PET-OMAD-S (machine-learned potential) run on orthorhombic Ga3P2As (space group Imm2, orthorhombic), (100) facet, 5.8 Å slab finished: surface energy γ = 0.83 J/m^2
PET-OMat-S (machine-learned potential) run on orthorhombic HfGeTe4 (space group Cmc21, orthorhombic), (110) facet, 7.7 Å slab finished: surface energy γ = 0.48 J/m^2
GGA-PBE run on monoclinic NbMoAs4 (space group C2/m, monoclinic), (100) facet, 12.6 Å slab finished: surface energy γ = 0.20 J/m^2
GGA-PBEsol run on cubic strontium fluoride, (111) facet, 6.7 Å slab finished: surface energy γ = 0.37 J/m^2 [experimental value: surface energy = 0.43 J/m² (single crystal, (111) face, cleavage)]
GGA-PBE run on antifluorite potassium telluride, (111) facet, 9.5 Å slab finished: surface energy γ = 0.14 J/m^2
GGA-PBE run on CaBe2Ge2-type LaNi2As2, (100) facet, 4.3 Å slab finished: surface energy γ = 0.85 J/m^2
GGA-PBE run on rhombohedral GeBi2S2Te2 (space group R-3m, rhombohedral), (10-11) facet, 10.6 Å slab finished: surface energy γ = 0.07 J/m^2
GGA-PBEsol run on hexagonal Cu2SnBi (space group P-6m2, hexagonal), (11-20) facet, 4.2 Å slab finished: surface energy γ = 0.72 J/m^2
GGA-PBE run on A15 tungsten, (111) facet, 5.5 Å slab (remark: doubtful: it includes the strain energy of another functional's geometry) finished: surface energy γ = 3.56 J/m^2 [experimental value: W (bcc, Im-3m): mean surface energy = 2.8 J/m²]
PET-OMat-S (machine-learned potential) run on hexagonal CoZn (space group P6/mmm, hexagonal), (10-10) facet, 7.1 Å slab finished: surface energy γ = 1.26 J/m^2
GGA-PBE run on tetragonal silicon disulfide (space group I-42d, tetragonal), (110) facet, 10.0 Å slab finished: surface energy γ = 0.56 J/m^2
GGA-PBE run on cubic cobalt (Co) (space group Fm-3m, cubic), (111) facet, 22.0 Å slab (remark: doubtful: it includes the strain energy of another functional's geometry) finished: surface energy γ = 2.11 J/m^2 [experimental value: Co (Fm-3m): mean surface energy = 1.95 J/m² (solid at melting point)]
rev-vdW-DF2 run on orthorhombic molybdenum tetraboride (MoB4) (space group Immm, orthorhombic), (110) facet, 5.1 Å slab (remark: doubtful: it includes the strain energy of another functional's geometry) finished: surface energy γ = 2.30 J/m^2
GGA-PBE run on orthorhombic PtNiGe (space group Pmmn, orthorhombic), (100) facet, 5.6 Å slab (remark: doubtful: it includes the strain energy of another functional's geometry) finished: surface energy γ = 1.17 J/m^2
PBE+D3 run on rhombohedral GaAlO3 (space group R3c, rhombohedral), (11-20) facet, 4.9 Å slab (remark: doubtful: it includes the strain energy of another functional's geometry) finished: surface energy γ = 1.97 J/m^2
PET-MAD-S 1.6 (machine-learned potential) run on beta-Sn-type indium(III) antimonide, (100) facet, 11.6 Å slab finished: surface energy γ = 0.34 J/m^2
PET-OMat-S (machine-learned potential) run on ScNbCo2Sb2 (space group R3m), (11-20) surface, 6.3 Å film finished: surface energy γ = 1.57 J/m^2
DFT-LDA run on trigonal GaAlP2 (space group P3m1, trigonal), (11-20) facet, 7.6 Å slab finished: surface energy γ = 0.94 J/m^2
GGA-PBEsol run on LaScSb (space group I4/mmm), (100) surface, 9.0 Å film finished: surface energy γ = 1.09 J/m^2
PET-OMat-S (machine-learned potential) run on 4H-elemental silver, (0001) facet, 16.3 Å slab finished: surface energy γ = 0.69 J/m^2 [experimental value: Ag (Fm-3m): mean surface energy = 1.14 J/m²]
r2SCAN meta-GGA run on cubic NaO3Br (space group P213, cubic), (001) facet, 13.3 Å slab finished: surface energy γ = 0.23 J/m^2
PET-OMat-S (machine-learned potential) run on Hf3NbC4 (space group R-3m), (11-20) surface, 6.5 Å film finished: surface energy γ = 3.16 J/m^2
MACE-MPA-0 (machine-learned potential) run on epsilon-tantalum mononitride (space group P-62m, hexagonal), (10-10) facet, 6.0 Å slab finished: surface energy γ = 2.62 J/m^2
r2SCAN meta-GGA run on Fe3Sn (space group Fm-3m), (110) surface, 4.2 Å film (remark: doubtful: it includes the strain energy of another functional's geometry) finished: surface energy γ = 1.28 J/m^2